Calculated properties

1. CdZnGeO₄ (P2/m, No. 10): DFT-LDA (remark: doubtful: it includes the strain energy of another functional's geometry) formation energy -1.70 eV/atom
2. Zr5Al2Si3 (R-3m): MS1 (remark: doubtful: it includes the strain energy of another functional's geometry) formation energy -0.40 eV/atom
3. Ru₅InAl₄ (P4/mmm, No. 123): BLYP (remark: doubtful: it includes the strain energy of another functional's geometry) formation energy -0.44 eV/atom
4. NbRu₂Al (P4/mmm, No. 123): AM05 formation energy -0.57 eV/atom
5. C₁₃H₁₀P₄O₅ (C2, No. 5): r2SCAN+D4 (remark: doubtful: the cell isn't fully relaxed) formation energy -0.32 eV/atom
6. BaCu₃O₄ (Pm-3n, No. 223): LAK (remark: doubtful: it includes the strain energy of another functional's geometry) formation energy -1.17 eV/atom
7. In₃Ga₃PSb₅ (Pmm2, No. 25): r²SCAN formation energy 0.05 eV/atom
8. InTe (Pm-3m): GGA-PBEsol formation energy -0.09 eV/atom [observed: InTe (I4/mcm): formation enthalpy = -17.2 kcal/mol (298 K)]
9. C₅₂H₄₆S₄ (P-1, No. 2): TM (remark: doubtful: it includes the strain energy of another functional's geometry) formation energy -0.01 eV/atom
10. Hf₄InGaN₂ (P-6m2, No. 187): PET-OMat-S (machine-learned potential) formation energy -1.10 eV/atom
11. PbSiCSn (Pmm2): mBEEF (remark: doubtful: it includes the strain energy of another functional's geometry) formation energy 0.71 eV/atom
12. CoCu₃Al₆ (P3m1, No. 156): WC (remark: doubtful: it includes the strain energy of another functional's geometry) formation energy -0.30 eV/atom
13. Sn₂Pt₃SSe₉ (Cm, No. 8): r2SCAN+D3(BJ) formation energy -0.47 eV/atom
14. LiCaBN₂ (I-4m2, No. 119): RPA@r2SCAN formation energy -1.02 eV/atom
15. Nb₂S₅ (C2/m, No. 12): GGA-PBEsol formation energy -0.68 eV/atom
16. V₂MoSe₄Te₂ (P-6m2, No. 187): mBEEF (remark: doubtful: it includes the strain energy of another functional's geometry) formation energy -0.56 eV/atom
17. Co₃Cu₇ (C2/m, No. 12): PET-OMat-S (machine-learned potential) formation energy 0.16 eV/atom
18. Li₂RaGeSe₄ (I-42m, No. 121): MS0 formation energy -1.24 eV/atom
19. AsPTe₂S₄ (P1, No. 1): r²SCAN (remark: doubtful: it includes the strain energy of another functional's geometry) formation energy -0.07 eV/atom
20. Mn₄Ni (I4/m, No. 87): SevenNet-l3i5 (machine-learned potential) formation energy -0.05 eV/atom
21. In₃Al₂AsSb₄ (C2, No. 5): MACE-MPA-0+D3(BJ) (machine-learned potential) formation energy -0.10 eV/atom
22. BaPbCu₂Se₂F₂ (P4mm, No. 99): SevenNet-l3i5 (machine-learned potential) formation energy -1.54 eV/atom
23. TiIrRhGa (I-4m2, No. 119): GGA-PBEsol formation energy -0.85 eV/atom
24. CrVF₆ (R-3, No. 148): GGA-PBEsol formation energy -2.73 eV/atom
25. CsKAl₂Pb₂ (P4mm, No. 99): HSE (remark: doubtful: it includes the strain energy of another functional's geometry) formation energy -0.12 eV/atom
26. Ti₂MoGe₂Si₄ (C222, No. 21): r²SCAN formation energy -0.42 eV/atom
27. AgPdAu₂In (P3m1, No. 156): GGA-PBEsol formation energy -0.12 eV/atom
28. BaTaP₂ (R-3m, No. 166): WC (remark: doubtful: it includes the strain energy of another functional's geometry) formation energy -0.81 eV/atom
29. V₂CSb (P6₃/mmc, No. 194): r²SCAN formation energy -0.37 eV/atom
30. Ge₄TeF₆ (R3, No. 146): r2SCAN+rVV10 formation energy -1.72 eV/atom
31. Mg₂MnCl₆ (C2/m, No. 12), spins ferromagnetic: GGA-PBEsol (remark: doubtful: it includes the strain energy of another functional's geometry) formation energy -1.64 eV/atom
32. Ca₃Al₂P₄ (C2/c, No. 15): r2SCAN+rVV10 (remark: doubtful: it includes the strain energy of another functional's geometry) formation energy -1.19 eV/atom